First-principles data

[optB88-vdW//rev-vdW-DF2] elementary step MoCl₄* → MoCl₃* + Cl* on CO-covered Mo(110) with 10.7 preadsorbed CO per nm², 1.12 nm² of surface per periodic cell (remark: the same calculation in rev-vdW-DF2 missed its lab check on clean surfaces' barriers; the saddle has no imaginary mode on a rigid slab; it binds differently on the clean surface): difference in gas-referenced transition-state energy between the covered and clean surfaces (covered − clean) = 4.99 eV
[r2SCAN on r2SCAN+rVV10 geometries] amorphous Zr2Al2O7, reaction Zr-O + H2 → Zr-H + H-O of one molecule with one Zr-O bond, at one 2.17 Å bond picked as typical, with the attacked Zr bonded to 7 O, and the leaving O to 1 Al and 2 Zr at angles of 97° and 107° to the bond (remark: the same calculation in r2SCAN+rVV10 missed its lab check on reaction energies; a learned potential made the glass; other bonds change too; the search is unsure in glasses with a metal; the attacked bond doesn't fully break): energy of reaction from the separated gas molecule and glass, negative when energetically favored = 1.92 eV
[r²SCAN] ScN (space group Fm-3m), in tension along [111], other stresses relaxed: min. phonon freq. (7.5% tensile strain, small-supercell q-points, excl. Γ acoustic modes, imaginary if < 0) = 2.03 THz
[GGA-PBEsol] 4H-silicon carbide (space group P6₃mc), defect pair of a S-on-Si substitution and a vacancy on the Si sublattice, ground-state configuration along the migration path (remark: a rival form or path lies close; not checked against measurements): trace of the relaxation volume tensor for q = +1, E_F at the VBM = -9.5 Å^3, V_rel (q = +1, E_F = CBM) = -9.3 Å^3
[harmonic transition-state theory on rev-vdW-DF2] the reaction RhH(PF3)4* → RhH(PF3)3* + PF3* on Rh(111) precovered with 1.9 PF3 per nm², 1.57 nm² cell (remark: this method missed its lab check on clean surfaces' barriers; may be too fast, as any rise to the separated fragments isn't counted): lg(k_fwd/s⁻¹) at 200 °C = 12.1, lg(k_fwd/s⁻¹) at 300 °C = 12.2, lg(k_fwd/s⁻¹) at 400 °C = 12.2, log10(reaction probability per collision from the gas) at 300 °C, site blocking by the layer ignored = 0.0
[r²SCAN] GaN (gallium nitride) (space group P6₃mc), Ca substituting for Ga at a c-type threading screw dislocation (TSD), pure screw, b = [0001] along its own line, minimum-energy core found, single defect in a cell 10.4 Å long along the line: d_NN(Ca), bulk, q = -1 = 2.22 Å, Löwdin charge of Ca in the bulk, charge state -1 = 1.83 e
[TASK] an O vacancy with added H near the interface of amorphous ZrO2 on amorphous Al2O3, 5.2 Å into the amorphous Al2O3 from interface 1 (remark: one site in one model; one charge is only metastable; the glass itself may hold the carrier; the passivant doesn't stay bonded at the defect; includes a wider rearrangement of the stack; the same calculation in HSE06 missed its lab check): defect level (+2/+1) above E_V of a-ZrO₂ = -0.82 eV
[r2SCAN+rVV10] a shorted capacitor of polar (Pca21) Hf0.5Zr0.5O2 (001) between Ta-ended TaN(111) electrodes, 8 cation planes thick, ordered alloy, rock-salt TaN strained to fit the film, abrupt single-domain model, polarization counted from cubic fluorite, with 1 O removed for each outermost cation at its top interface, polarized away from the top interface, planes counted from the interface that the polarization points away from (remark: not checked against measurements): PDOS of cation plane 7 at the Fermi level = 0.0078 per eV per cation, PDOS of cation plane 8 at the Fermi level = 0.18 per eV per cation
[HSE] (110) GaAs capped with HfO₂, As atom (bonded to 3 Ga at 2.44 to 2.48 Å; 0.0 Å from the defect's centre; 1.1 Å into the GaAs from the interface) at an As dangling bond (backed by three Ga) (charge 0; spin moment 1 μB; 1.1 Å into the GaAs from the interface) in a stack (remark: one small model of the interface): ground-state As partial charge from intrinsic atomic orbitals = -0.04 e
[HISS] O dangling bond (backed by one Si) with added H near the interface of amorphous SiO2 on monolayer MoS2, depth in a-SiO₂ = 1.5 Å, relative to interface 1 (remark: one site in one model; a lower structure may be missing; the same calculation in HSE06 missed its lab check): H binding energy vs. the free atom, positive when bound, E_F at the 1L-MoS₂ VBM = 5.71 eV, binding energy (positive if bound) relative to a free H atom, Fermi level at mid-gap of monolayer MoS₂ = 4.64 eV, energy released on binding a free H atom, Fermi level at the conduction band minimum of monolayer MoS₂ = 3.57 eV
[r2SCAN+rVV10] wurtzite AlN with Si on 8.33% of the cation sites and C on 8.33% of the anion sites, stress-free, one quasi-random Al44Si4C4N44 cell, uniform polarization reversal through the layered hexagonal structure: mean anion displacement relative to the cations = 1.177 Å, effective anion charge averaged over the switching path = -3.04 e
[r²SCAN] wurtzite aluminum nitride (space group P6₃mc), defect pair of a N interstitial and a N interstitial, charge -2, Cs symmetry, local vibrational mode: the highest of 2: harmonic vibrational wavenumber = 1049 cm⁻¹, harmonic wavenumber ν̃ with both of the defect's nitrogen-14 atoms replaced by nitrogen-15 = 1027 cm⁻¹, harmonic frequency with ¹⁵N substituted for ¹⁴N at an N site 1.52 Å from the defect N atom = 1041 cm⁻¹
[r²SCAN] amorphous In-Ga-Zn-O (In:Ga:Zn = 4:1:1), In atom (neighbours O at 2.12, 2.15, 2.17, 2.26 and 2.30 Å; nearest metal Ga at 3.23 Å; 1.9 Å from the defect) at an O vacancy with one H 2.0 Å away (charge 0; as H on metal; the missing O was bonded to 3 In and 1 Zn; the metals nearest to the vacant site are In at 1.9 Å, Ga at 1.9 Å, In at 2.5 Å, In at 3.0 Å and Zn at 3.0 Å) (remark: not checked against measurements; a learned potential made the glass; the structure isn't a minimum in HSE06; it may ionize in a larger cell; this method's Ga and In couplings were 30 to 70% too small in two measured radicals; the isotropic part lacks core polarization; this form is never the stable one in HSE06): isotropic hyperfine constant A_iso of ¹¹⁵In = 1225 MHz, principal hyperfine parameter A_ii of ¹¹⁵In (smallest in magnitude) = 1175 MHz, intermediate-magnitude principal value of the ¹¹⁵In hyperfine tensor = 1179 MHz, principal ¹¹⁵In hyperfine coupling constant of greatest magnitude = 1322 MHz
[r²SCAN] W (tungsten) (space group Pm3̄n), vacancy-assisted Au migration, substituting for W, as a complex with a vacant W site: QTAIM charge of Au in the ground-state configuration = -1.33 e, magnetic moment of Au in the lowest-energy state = 0 μ_B, ground-state relaxation volume = -6.5 Å^3, shortest Au–W interatomic distance in the most stable configuration = 2.79 Å
[r²SCAN] amorphous In-Ga-Zn-O (In:Ga:Zn = 2:1:2), O atom (bonded to 1 Ga and 2 Zn; to 1 Ga and 3 Zn without the defect; 2.51 Å from the defect) at an O vacancy (charge +2; the missing O was bonded to 1 In, 1 Ga and 1 Zn; nearest metals Zn at 2.7 Å, Zn at 2.7 Å, Ga at 2.8 Å, In at 3.1 Å and Ga at 3.6 Å) (remark: such values missed their lab check; a learned potential made the glass; includes a lasting rearrangement of the glass; the sign means little, as η is near 1): C_Q(¹⁷O) = 5.15 MHz, EFG tensor asymmetry = 0.91
[RPBE on r2SCAN+rVV10 geometries] a shorted capacitor of polar (Pca21) ZrO2 (001) between W(110) electrodes, 8 cation planes thick, bcc W strained to fit the film, abrupt single-domain model, polarization counted from cubic fluorite, with 1/2 N added for each outermost cation at its top interface, polarized away from the top interface (remark: not checked against measurements): top-interface CBO shift from the stoichiometric-interface value = -0.09 eV